At the PBEsol ΔSCF on r2SCAN+rVV10 geometries level, a C atom (in a molecule with no bond to the surface; bonded to 2 H and 2 C; C-C 1.48 to 1.52 Å) of intact adsorbed butanal on amorphous SiO2 with 4.1 OH per nm² (coverage 0.69 per nm²) (remark: its lab check passed, but had no case like this; one small patch, and a learned potential made the glass; the surface is metastable, as it has a lower form; at best metastable, as a reacted form is lower) shows a C 1s BE (vs. E_vac of the adsorbate-free surface, one-point calibration to experiment) of 290.87 eV. According to r2SCAN ΔSCF on r2SCAN+rVV10 geometries, a C atom (bonded to 2 H, C and Al, and to Ru of the surface; C-C 1.53 Å, C-Al 2.01 Å, C-surface Ru 2.52 Å) of intact adsorbed AlEt3 on clean RuAl(110) (coverage = 1.00/nm2) (remark: its lab check passed, but had no case like this) has a binding energy of the C 1s photoemission line (zero at the Fermi level, calibrated using one measured line) of 283.38 eV.